First-principles data

1. O-site Cl dopant in a-InGaZnO₄, at an O site originally bonded to Zn at 1.97 Å, In at 2.06 Å, In at 2.20 Å, In at 2.21 Å: HSE06 (relaxed in HSE06) (remark: a learned potential made the glass; not checked against measurements; one site in one model) V_O filling energy per ½Cl₂ (charge 0 vacant, +1 occupied, ε_F at the CBM, negative if energy is released) -1.05 eV, V_O filling energy per ½Cl₂ (charge +2 vacant, +1 occupied, ε_F at the CBM, negative if energy is released) -1.57 eV
2. HfO₂ (space group Pca2₁), hafnium–oxygen divacancy, in its lowest form at each charge: DD-r2SCAN (remark: not checked against measurements) relaxation volume in charge state -2 with the Fermi level at the valence band maximum 6.1 Å^3, relaxation volume in charge state -2 with the Fermi level at the conduction band minimum 2.4 Å^3, change in formation energy per unit tensile biaxial strain in the (001) plane for charge state -2 with the Fermi level at the valence band maximum -15 meV/%, slope of defect formation energy vs. tensile strain, uniaxial stress along [100], charge -2, Fermi level at the valence band edge 16 meV/%
3. α-cristobalite SiO₂(101) surface with 4.9 NH₂ groups per nm², MoCl5 adsorbed, 1.63 nm² cell: rev-vdW-DF2//r2SCAN+rVV10 (remark: not checked against measurements; the slab has a lower form; the surface is metastable, as it has a lower form) adsorption energy of the intact molecule, negative when bound -1.42 eV
4. uncovered (110) face of tungsten, C atom (bonded to H, 2 C and Ru; C-C 1.41 to 1.43 Å, C-Ru 2.32 Å; one of 2 alike) of intact adsorbed Ru(EtCp)2, coverage 0.88 per nm²: PBEsol ΔSCF on r2SCAN+rVV10 geometries (remark: its lab check passed, but had no case like this; partly dissociated, with a bond stretched by over 18%) C 1s binding energy (referenced to the Fermi level, calibrated to one measured line) 284.64 eV
5. clean (0001) facet of Ru, reaction [C5H6O2]H* + Ru(dmpd)2 → [C5H6O2]Ru(dmpd)* + Hdmpd (Ru(dmpd)2 = bis(2,4-dimethylpentadienyl)ruthenium) at a full inhibitor layer of acetylacetone (enol) (bound by Hacac → C5H7O2* + ½ H2; 2.5 per nm²), less one molecule per cell,, 1.57 nm² cell, gas at 10 Pa: transition-state theory on optB88-vdW//r2SCAN+rVV10 (remark: not checked against measurements; from a constrained structure, not a true saddle; with estimated vibrations) log10 of the surface reaction rate constant relative to the adsorbed state, k in s⁻¹, T = 250 °C -0.2
6. Ti_Mo defect 2.1 Å below the Mo(110) surface: BEEF-vdW on rescaled rev-vdW-DF2 geometries (remark: the same calculation in rev-vdW-DF2 missed its lab check on pure metals) substitutional energy of Ti at the Mo site (μ_Ti and μ_Mo from the pure solids) -0.88 eV, segregation energy ΔE_seg referenced to a like site 4.4 Å beneath the surface (negative values favour this site) -0.01 eV
7. B(OiPr)3 adsorbed on bare Cu(111), coverage 0.67 per nm², intact: r2SCAN+rVV10 shortest H-Cu bond length between adsorbate and surface 2.29 Å, largest C-H bond length change upon adsorption 0.010 Å
8. AlCl₃ adsorbed on Si(111)-(1×1)-F with monolayer F termination of the top Si atoms, coverage 0.87 per nm², intact: RPBE-D3//r2SCAN+rVV10 (remark: not checked against measurements; an idealized termination) E_ad referenced to 0.5 Al₂Cl₆ 0.21 eV
9. trigonal BaSi2 (space group P-3m1), r2SCAN structure: r2SCAN + Boltzmann transport with a constant mean free path (remark: this method missed its lab check; the bands' parts of the mean Hall coefficient nearly cancel, so unequal scattering could change even its sign) n_H(295 K) from the magnitude of the mean Hall coefficient 5.26 ×10²² cm⁻³, Hall mobility at 295 K divided by the mean free path in nm 0.423 cm²/Vs
10. gas-phase DEA reaction TiCl₄ + e⁻ → TiCl₃ + Cl⁻: B2GP-PLYP-D3(BJ)//ωB97X-D3(BJ) (remark: not checked against measurements) thermochemical reaction threshold ΔE(0 K) 0.51 eV
11. BAs (space group F4̄3m), in shear on (111) along [11-2], other stresses relaxed: r2SCAN shear-induced dilatation at 21% shear strain -0.2 %, shear-induced dilatation at 24.5% shear strain -0.4 %, shear-induced dilatation at 28% shear strain -0.7 %, shear-induced dilatation at 31.5% shear strain -0.9 %, shear-induced dilatation at 35% shear strain -1.3 %, shear-induced dilatation at 38.5% shear strain -1.5 %